Simulation summary

Compound, System, Functional, Remark, Result
H_i in a-In-W-Zn-O (In:W:Zn = 3:1:2), 155-atom sample no. 5, HSE06 (relaxed in HSE06) + transition-state theory with r²SCAN prefactors, "a learned potential made the glass; the activation energy is too high, to judge by measurements on In-Ga-Zn oxides", "activation energy E_a for diffusion of the defect with charge +1 between 100 and 400 °C 1.18 eV; lg(D_0 / cm² s⁻¹), charge state +1, Arrhenius fit over 100–400 °C -2.0"
H_i in a-In-Ga-Mg-O (In:Ga:Mg = 1:1:1), 154-atom sample no. 5, HSE06 (relaxed in HSE06) + transition-state theory with r²SCAN prefactors, "a learned potential made the glass; the activation energy is too high, to judge by measurements on In-Ga-Zn oxides", "activation energy E_a for diffusion of the defect with charge +1 between 100 and 400 °C 1.96 eV; lg(D_0 / cm² s⁻¹), charge state +1, Arrhenius fit over 100–400 °C 0.3"
H_i in a-In-Al-Zn-O (In:Al:Zn = 3:1:2), mean over samples, HISS + transition-state theory with r²SCAN prefactors, "a learned potential made the glass; the activation energy is too high, to judge by measurements on In-Ga-Zn oxides", activation energy E_a for diffusion of the defect with charge +1 between 100 and 400 °C 1.35 eV
H interstitial in an amorphous In-Si mixed oxide (In:Si = 5:1 by moles of metal), 155-atom sample no. 5, HSE06 (relaxed in HSE06) + transition-state theory with r²SCAN prefactors, "a learned potential made the glass; the activation energy is too high, to judge by measurements on In-Ga-Zn oxides", "activation energy E_a for diffusion of the defect with charge +1 between 100 and 400 °C 1.17 eV; lg(D_0 / cm² s⁻¹), charge state +1, Arrhenius fit over 100–400 °C -1.3"
interstitial H in amorphous In2O3 (in cells of 150 atoms), 150-atom sample no. 5, r²SCAN + transition-state theory, "a learned potential made the glass; the activation energy is too high, to judge by measurements on In-Ga-Zn oxides", "activation energy E_a for diffusion of the defect with charge +1 between 100 and 400 °C 1.18 eV; lg(D_0 / cm² s⁻¹), charge state +1, Arrhenius fit over 100–400 °C -1.1"